According to DFT-r2SCAN, NiCoMn2 in #123 has a cell volume per atom of 12.0 Å^3/atom. At the DFT-r2SCAN level, KAsH2 in #59 shows a cell volume per atom of 21.7 Å^3/atom.